Calculated properties

[rev-vdW-DF2] Al(CH3)2Cl adsorbed on Al-terminated γ-TiAl(110) precovered with 17.5 F per nm², 1.37 nm² cell (remark: the surface itself rearranges; the layer has a lower arrangement that the search missed; may include a further rebuilding of the surface): shortest bond from adsorbate Al to surface Al = 3.07 angstrom, minimum adsorbate–surface Cl–Al distance = 2.43 angstrom, r(Al–C) within the adsorbate = 1.95 angstrom, r(Al–Cl) within the adsorbate = 2.33 angstrom
[rev-vdW-DF2] AlH3(N(CH3)3) adsorbed on Al-terminated Al3Ta(110) precovered with 7.2 CH3 per nm², supercell area of 1.4 nm² (remark: an adsorbed state may be short-lived; the layer has a lower arrangement that the search missed): shortest bond from adsorbate Al to surface Al = 2.78 angstrom, minimum adsorbate–surface Al–Ta distance = 2.84 angstrom, minimum adsorbate–surface H–Ta distance = 1.93 angstrom, minimum adsorbate–surface H–Al distance = 1.88 angstrom, r(Al–N) within the adsorbate = 2.24 angstrom, r(C–N) within the adsorbate = 1.49 angstrom